Calculated properties

Calculations on BaCa2(CO3)2F2 (space group Cmcm) with DFT-r2SCAN yield a ΔE(VB1–VB2) of 0.02 eV. With r2SCAN+rVV10, we obtain for tetragonal FeK₄Se₄ (space group P4₂/nmc, No. 137) a mean atomic volume of 31.4 Å³/atom. Calculations on FeV3S6 (space group P6322) with DFT-r2SCAN yield a distance between the nearest vanadium and sulfur atoms of 2.35 angstrom and a distance between the nearest iron and sulfur atoms of 2.41 angstrom. With DFT-HSE06, we obtain for triclinic C₁₃H₄F₅N (space group P-1, No. 2) a calculated E_gap of 2.57 eV. Calculations on monoclinic Cl₄ScTl (space group P2/c, No. 13) with r2SCAN+rVV10 yield a hydrostatic pressure coefficient of the energy gap of -109 meV/GPa, a calculated V(dE_g/dV) of 1.86 eV, a calculated slope of the minimum direct gap vs. ln(V/V_0) of 0.74 eV and a bulk modulus under hydrostatic loading of 17.0 GPa. Calculations on Hf2CuC (space group Cmcm) with DFT-r2SCAN yield a zz component of the Cu electric-field-gradient tensor in its principal axis system of -3.40 ×10²¹ V/m², a Cu quadrupolar asymmetry parameter η_Q of 0.84, a magnitude of the Cu quadrupole coupling constant of 18.1 MHz, a highest pure quadrupole resonance frequency of copper of 10.1 MHz, a zz component of the C electric-field-gradient tensor in its principal axis system of -0.19 ×10²¹ V/m² and a C quadrupolar asymmetry parameter η_Q of 0.32. With r2SCAN+U, we obtain for monoclinic YCr₄Cm₃O₁₂ (space group Pm, No. 6) a total magnetization of 7 μB per formula unit and a magnetization of 0.36 T. Calculations on La2Ir12P7 (space group P-6) with DFT-r2SCAN yield a real permittivity ε′ at 633 nm of 11 and an imaginary permittivity ε″ at 633 nm of 19. Calculations on rhombohedral Na₄O₈Sc₃Tc (space group R-3m, No. 166) with DFT-r2SCAN yield a mean Bader atomic volume of sodium of 7.8 Å^3, a mean Bader atomic volume of scandium of 8.3 Å^3, a mean Bader atomic volume of technetium of 12.9 Å^3 and a mean Bader atomic volume of oxygen of 14.3 Å^3. Calculations on rhombohedral ClFr₂H (space group R-3m, No. 166) with r2SCAN+rVV10 shifted to the HSE06 gap yield a real part of the refractive index at 589 nm with the electric field perpendicular to c of 1.72 and a refractive index n in the crystallographic c direction at λ = 589 nm of 1.73. Calculations on tetragonal CrMo₄W₅ (space group P4/mmm, No. 123) with DFT-r2SCAN yield a mean imaginary dielectric constant ε₂ due to interband transitions at wavelengths of 800 to 2500 nm of 53. With DFT-r2SCAN, we obtain for W2AlSi3 (space group P4mm) an unscreened Drude plasma energy of 3.56 eV, a smallest principal Drude plasma energy ħω_p of 2.31 eV, a solar absorptance α_s (opaque) of 57 %, a daylight transmission at 10 nm thickness of 32 % and a mean imaginary dielectric constant ε₂ due to interband transitions at wavelengths of 800 to 2500 nm of 12. Calculations on orthorhombic NiPtZn (space group Amm2, No. 38) with DFT-r2SCAN yield a calculated energy gap including spin-orbit interaction of 0.00 eV. With r2SCAN+rVV10, we obtain for triclinic C₁₄H₂₈N₄O₁₈S₂V₂ (space group P-1, No. 2) a number of electrons in occupied 2p states per N atom of 3.3, a band center ε_2p − E_VBM of occupied N states of -7.84 eV, a number of electrons in occupied 1s states per H atom of 0.6, a band center ε_1s − E_VBM of occupied H states of -6.44 eV, a number of electrons in occupied 3d states per V atom of 3.1 and a band center ε_3d − E_VBM of occupied V states of -3.09 eV. Calculations on C10H6Br2Cl2CuI2N2 (space group C2/c) with r2SCAN+rVV10 yield a magnetization of 0.029 T. With r2SCAN+rVV10, we obtain for monoclinic As₄LaScY₂ (space group P2/m, No. 10) a worst-axis ρ_0λ of 131 ×10⁻¹⁶ Ω m².